Calculated properties

Calculations on RbSb in P21/c with r²SCAN+rVV10 yield a net magnetic moment of 0.00 μB per atom. With DFT (PBE), we obtain for Li3NaRbBr5 in P21, No. 4 a net magnetic moment of 0.00 μB per atom. With r2SCAN meta-GGA, we obtain for defect chalcopyrite In2CdSe4 a net magnetic moment of 0.00 μB per atom. With r²SCAN+D4, we obtain for P2TeSBr4 in P1 a net magnetic moment of 0.00 μB per atom. Calculations on YHfSbO6 in P-1 with DFT (PBEsol) yield a net magnetic moment of 0.00 μB per atom. Calculations on AlLaAg2S4 in I-42m, No. 121 with r2SCAN meta-GGA yield a net magnetic moment of 0.00 μB per atom. With r2SCAN meta-GGA, we obtain for chalcopyrite GaAgS2 in I-42d, No. 122 a net magnetic moment of 0.00 μB per atom. With HSE06 hybrid DFT, we obtain for Na6PbO5 in I4mm a net magnetic moment of 0.00 μB per atom.